Calculated properties

HSE06+D3 predicts that HfS3 (space group P21/m) has a minimum distance from Hf to its nearest neighbors of 2.569 angstrom and a maximum first-shell Hf–neighbour separation r_max of 2.696 angstrom.
DFT (r2SCAN) gives monoclinic Ti3ZrHf2N6 (space group C2/m) a minimum distance from Hf to its nearest neighbors of 2.223 angstrom and a maximum first-shell Hf–neighbour separation r_max of 2.224 angstrom.
r2SCAN+D3(BJ) gives monoclinic SnHf2SSe5 (space group Cm) a minimum distance from Hf to its nearest neighbors of 2.518 angstrom and a maximum first-shell Hf–neighbour separation r_max of 2.711 angstrom.